Simulation summary

We ran PBEsol+SOC on the Te_Bi defect (site 2 of 2) in SrPdBi₂O₆ [No. 146] (on 1 of 8 sublattice sites) and found that its total magnetic moment per cell is 0.990 μB, its largest atomic spin magnetic moment is 0.524 μB and its highest atom-resolved orbital moment m_L in absolute value is 0.071 μB. We ran r²SCAN on the S_O defect (site 3 of 4) in Bi₂Fe₄O₉ [No. 55] (on 1 of 18 sublattice sites) (remark: not the ground state) and found that its substitution energy is 2.45 eV. When a (100) slab of NbNi₂Si₂ [No. 139] (7.2 Å thick layer) is calculated with r²SCAN, the work function Φ is 4.87 eV. In the lab, undoped Hg3Se2Cl2 (I213) shows a band gap of 3.2 eV. We ran HSE on the As_Se defect in Hg₃Se₂Cl₂ [No. 199] (on 1 of 8 sublattice sites) (remark: doubtful) and found that its computed largest E_g near the Fermi energy is 1.161 eV. When the Br_S defect in PtPS [No. 198] (on 1 of 16 sublattice sites) is calculated with HSE (remark: doubtful: it includes the strain energy of another functional's geometry), the substitution energy is 1.71 eV. When the Mn_Nb defect in NbGe₂ [No. 153] (on 1 of 9 sublattice sites) is calculated with HSE (remark: doubtful: it includes the strain energy of another functional's geometry), the substitution energy is 2.13 eV. We ran LDA on a (001) slab of Sr₄O₃F₂ [No. 12] (15.3 Å thick layer) (remark: doubtful: it includes the strain energy of another functional's geometry) and found that its surface energy is 0.38 J/m². When a nanosheet of ScBi₂SbTe₆ [No. 6] (2-layer slab) is calculated with HISS, the computed minimum direct band gap is 1.355 eV and the hole conductivity effective mass (directional harmonic mean) is 0.755 m₀. We ran GGA-PBEsol on the Mn_Ag defect (site 2 of 2) in BaAg₂SnS₃Se [No. 1] (on 1 of 8 sublattice sites) (remark: doubtful) and found that its computed largest E_g near the Fermi energy is 0.220 eV. We ran sX-LDA on In₂Ga₄P₅As [No. 156] and found that its computed largest E_g near the Fermi energy is 1.154 eV and its computed E_gap (HOMO-LUMO) is 1.154 eV. When a (110) slab of Mg₄La₂PtAg [No. 38] (3.9 Å thick layer) is calculated with HSE (remark: doubtful: it includes the strain energy of another functional's geometry), the surface energy is 0.87 J/m². We ran r²SCAN on the Al_As defect in a sheet of Co₂AsTe₂ (on 1 of 7 sublattice sites) (remark: doubtful) and found that its work function Φ is 4.90 eV.